Simulation summary

Within DFT-PBE, Ni4ZnCdO8 (nickel zinc cadmium oxide) [#82] (remark: doubtful: it includes the strain energy of another functional's geometry) is found to have an energy of mixing from Ni2ZnO4 and Ni2CdO4 in the I41/a structure of 13.08 meV/atom.